Simulation summary

| crystal | case | theory | remark | result |
|---|---|---|---|---|
| interface between fcc Ir(111) and FeB-type TiSi(010) | written bottom/top, 15:3 surface unit cells matched, mismatch strain up to 1.3%, each crystal twisted by 8° from the previous one (close-packed rows) | RPBE | the same calculation in r2SCAN missed its lab check; an idealized interface | interfacial work of adhesion, TiSi overlayer on Ir 3.87 J m-2 |
| bcc W(110) on bcc V(110) | written bottom/top, 9:8 surface unit cells matched, mismatch strain up to 0.1%, each crystal twisted by 19° from the previous one (close-packed rows) | DFT (r2SCAN) | this method missed its lab check; an idealized interface | W_a for W over V 5.43 J m-2 |
| the fcc Rh(111) / 3 atomic planes of N-terminated rock-salt TiN(111) / fcc Rh(111) junction | listed from the bottom up, matched at 9:7:9 surface cells, strained by up to 1.2%, each crystal's close-packed rows turned from the last one's by 19° then 19°, the two leads aligned | DFT-PBEsol | the same calculation in r2SCAN missed its lab check; an idealized interface | work of adhesion per unit area between the lower rhodium crystal and TiN 3.05 J m-2 |